First-principles data

Task: estimate the r2SCAN, with a whole hole result for AlMn4Ti4 (R-3, No. 148) (element: Al, hole: whole).
Answer: cross-section σ at the first aluminum K-edge NEXAFS peak with a full 1s hole 0.189 Mb